1. GaAlAsBi [Pmm2], +2% uniaxial strain along [001]: PBE energy relative to the unstrained structure 1.877 meV/atom, uniaxial stress σ (positive in tension) 1.134 GPa
2. Ga<sub>4</sub>P<sub>2</sub>AsSb [Amm2], -1.5% uniaxial strain along [100]: r2SCAN energy relative to the unstrained structure 2.082 meV/atom, uniaxial stress σ (positive in tension) -1.944 GPa
3. Cd<sub>2</sub>ZnSeTe<sub>2</sub> [P3m1], +0.8% biaxial strain in the (10-10) plane: Stillinger-Weber (force field) energy relative to the unstrained structure 0.991 meV/atom, half-trace of the in-plane stress tensor (compression negative) 0.665 GPa
4. anatase HfO<sub>2</sub> [I4<sub>1</sub>/amd], +2.4% shear strain between [110] and [001]: PBEsol energy relative to the unstrained structure 0.672 meV/atom, tangential stress 0.645 GPa
5. rutile TiO<sub>2</sub>, -3% biaxial strain in the (001) plane, other dimensions held: PET-OMat-S (machine-learned potential) energy relative to the unstrained structure 27.99 meV/atom, half-trace of the in-plane stress tensor (compression negative) -15.17 GPa
6. AlPS<sub>4</sub> [I222], +2.4% biaxial strain in the (001) plane: rev-vdW-DF2 energy relative to the unstrained structure 4.854 meV/atom, half-trace of the in-plane stress tensor (compression negative) 1.383 GPa
7. GaAlO3 [P21], -0.75% uniaxial strain along [100]: PET-MAD-S 1.6 (machine-learned potential) energy relative to the unstrained structure 0.230 meV/atom, uniaxial stress σ (positive in tension) -0.708 GPa
8. CaCu5-type YCu<sub>5</sub> [P6/mmm], -0.5% biaxial strain in the (0001) plane: optB88-vdW energy relative to the unstrained structure 0.534 meV/atom, half-trace of the in-plane stress tensor (compression negative) -0.956 GPa
9. PbTiO3 [Amm2], -3% biaxial strain in the (100) plane, other dimensions held: PBE energy relative to the unstrained structure 14.79 meV/atom, half-trace of the in-plane stress tensor (compression negative) -6.675 GPa
10. InGa<sub>2</sub>N<sub>3</sub> [P3m1], +6.75% shear strain between [11-20] and [0001]: GFN1-xTB (tight binding) energy relative to the unstrained structure 6.662 meV/atom, tangential stress 2.214 GPa
11. zinc-blende ZnSe, -0.5% biaxial strain in the (001) plane: PET-OMat-S (machine-learned potential) energy relative to the unstrained structure 0.280 meV/atom, half-trace of the in-plane stress tensor (compression negative) -0.378 GPa
12. ZnAl<sub>2</sub>Se<sub>4</sub> [I-4], -3% uniaxial strain along [001]: PET-OMat-S (machine-learned potential) energy relative to the unstrained structure 2.862 meV/atom, uniaxial stress σ (positive in tension) -1.165 GPa
13. 1T-SnSe<sub>2</sub> [P-3m1], +1.5% biaxial strain in the (0001) plane: SevenNet-0+D3(BJ) (machine-learned potential) energy relative to the unstrained structure 3.206 meV/atom, half-trace of the in-plane stress tensor (compression negative) 1.349 GPa
14. Ni<sub>3</sub>Cu<sub>3</sub>Sn<sub>2</sub> [Pm], +1.5% uniaxial strain along [001], other dimensions held: MACE-MPA-0 (machine-learned potential) energy relative to the unstrained structure 1.690 meV/atom, uniaxial stress σ (positive in tension) 2.571 GPa
15. ZrW<sub>3</sub>TiC<sub>5</sub> [R3m], +2.4% biaxial strain in the (0001) plane: PBEsol (remark: doubtful) energy relative to the unstrained structure 19.39 meV/atom
16. Sc2Se2Te, sheet, +3.6% biaxial strain in its plane: MACE-MPA-0+D3(BJ) (machine-learned potential) energy relative to the unstrained structure 19.96 meV/atom, mean in-plane 2D stress (positive = tensile) 3.067 N/m